First-principles data

At the GGA-PBEsol level, YGa2N3 [Cm] shows a shortest distance from Ga to its first shell of neighbours of 1.898 Å and a longest distance from Ga to its first shell of neighbours of 2.080 Å.
According to GGA-PBEsol, GaVC2 [Cm] has a shortest distance from Ga to its first shell of neighbours of 1.997 Å and a longest distance from Ga to its first shell of neighbours of 2.081 Å.
At the r²SCAN level, ScInGa2Al2N6 [Cm] shows a shortest distance from Ga to its first shell of neighbours of 1.912 Å and a longest distance from Ga to its first shell of neighbours of 2.017 Å.
At the GGA-PBE level, ScGaAl2N4 [Pm] shows a shortest distance from Ga to its first shell of neighbours of 1.929 Å and a longest distance from Ga to its first shell of neighbours of 1.998 Å.
According to GGA-PBEsol, Cr3GaB4 [Pmmm] (+3.6% biaxial strain in the (001) plane, other dimensions held) (remark: doubtful) has a shortest distance from Ga to its first shell of neighbours of 2.263 Å and a longest distance from Ga to its first shell of neighbours of 2.263 Å.
At the GGA-PBE level, InGa3O6 [Cm] shows a shortest distance from Ga to its first shell of neighbours of 1.843 Å and a longest distance from Ga to its first shell of neighbours of 2.145 Å.
According to GGA-PBE, InGaS3 [C2/m] has a shortest distance from Ga to its first shell of neighbours of 2.296 Å and a longest distance from Ga to its first shell of neighbours of 2.348 Å.
According to GGA-PBEsol, InGaAsP [Cm] has a shortest distance from Ga to its first shell of neighbours of 2.358 Å and a longest distance from Ga to its first shell of neighbours of 2.515 Å.
According to GGA-PBE, Ga3Al3N5As [Cm] has a shortest distance from Ga to its first shell of neighbours of 1.965 Å and a longest distance from Ga to its first shell of neighbours of 2.055 Å.
At the LDA level, Fe2GaAs [P21] shows a shortest distance from Ga to its first shell of neighbours of 2.358 Å and a longest distance from Ga to its first shell of neighbours of 2.862 Å.
At the GGA-PBEsol level, In2GaAl3P6 [Cm] shows a shortest distance from Ga to its first shell of neighbours of 2.335 Å and a longest distance from Ga to its first shell of neighbours of 2.405 Å.
According to GGA-PBEsol, Li2SrGa2 [I4/mmm] (+3% biaxial strain in the (001) plane, other dimensions held) (remark: doubtful) has a shortest distance from Ga to its first shell of neighbours of 2.423 Å.
According to GGA-PBEsol, CsGaTe2 [C2/c] has a shortest distance from Ga to its first shell of neighbours of 2.610 Å and a longest distance from Ga to its first shell of neighbours of 2.650 Å.
At the GGA-PBEsol level, GaAl3N4 [Cm] shows a shortest distance from Ga to its first shell of neighbours of 1.933 Å and a longest distance from Ga to its first shell of neighbours of 1.952 Å.
At the PBE+D3(BJ) level, GaVS2Se2 [Pm] shows a shortest distance from Ga to its first shell of neighbours of 2.407 Å and a longest distance from Ga to its first shell of neighbours of 2.591 Å.
According to GGA-PBEsol, In2Ga3As5 [C2] has a shortest distance from Ga to its first shell of neighbours of 2.452 Å and a longest distance from Ga to its first shell of neighbours of 2.470 Å.
At the GGA-PBE level, InGa3N4 [Pm] shows a shortest distance from Ga to its first shell of neighbours of 1.925 Å and a longest distance from Ga to its first shell of neighbours of 2.018 Å.
According to r²SCAN, Ga2NAs [Cm] has a shortest distance from Ga to its first shell of neighbours of 1.939 Å and a longest distance from Ga to its first shell of neighbours of 2.387 Å.
At the GGA-PBEsol level, InGa5N4As2 [Cm] shows a shortest distance from Ga to its first shell of neighbours of 1.932 Å and a longest distance from Ga to its first shell of neighbours of 2.071 Å.
According to GGA-PBEsol, InGa6AlN8 [Cm] has a shortest distance from Ga to its first shell of neighbours of 1.900 Å and a longest distance from Ga to its first shell of neighbours of 1.995 Å.
At the GGA-PBEsol level, Ga5AlP3As3 [Cm] shows a shortest distance from Ga to its first shell of neighbours of 2.357 Å and a longest distance from Ga to its first shell of neighbours of 2.449 Å.
At the GGA-PBEsol level, alpha-Ga4GeO8 shows a shortest distance from Ga to its first shell of neighbours of 1.825 Å and a longest distance from Ga to its first shell of neighbours of 2.080 Å.
At the GGA-PBE level, Ga3AlAs4 [Pm] shows a shortest distance from Ga to its first shell of neighbours of 2.492 Å and a longest distance from Ga to its first shell of neighbours of 2.506 Å.
According to r²SCAN, GaAl7P8 [Pm] has a shortest distance from Ga to its first shell of neighbours of 2.367 Å and a longest distance from Ga to its first shell of neighbours of 2.375 Å.
At the GGA-PBEsol level, a free-standing 2D crystal of In3GaS4 (+0.5% biaxial strain in its plane) (remark: doubtful) shows a shortest distance from Ga to its first shell of neighbours of 2.356 Å.
At the r²SCAN level, InGa3Al2N6 [Cm] shows a shortest distance from Ga to its first shell of neighbours of 1.902 Å and a longest distance from Ga to its first shell of neighbours of 2.002 Å.
At the GGA-PBE level, In2GaAlN4 [Cm] shows a shortest distance from Ga to its first shell of neighbours of 1.935 Å and a longest distance from Ga to its first shell of neighbours of 2.030 Å.
At the GGA-PBEsol level, GaAlSb2 [Cm] shows a shortest distance from Ga to its first shell of neighbours of 2.647 Å and a longest distance from Ga to its first shell of neighbours of 2.653 Å.
At the GGA-PBEsol level, GaAlO3 [Cm] shows a shortest distance from Ga to its first shell of neighbours of 1.822 Å and a longest distance from Ga to its first shell of neighbours of 2.046 Å.
At the GGA-PBEsol level, Cu4In3GaO8 [P2/m] shows a shortest distance from Ga to its first shell of neighbours of 1.995 Å and a longest distance from Ga to its first shell of neighbours of 2.069 Å.
According to GGA-PBEsol, Y2ScGaAlN5 [Cm] has a shortest distance from Ga to its first shell of neighbours of 1.969 Å and a longest distance from Ga to its first shell of neighbours of 2.208 Å.
At the GGA-PBEsol level, GaAlN2 [Cm] shows a shortest distance from Ga to its first shell of neighbours of 1.934 Å and a longest distance from Ga to its first shell of neighbours of 1.962 Å.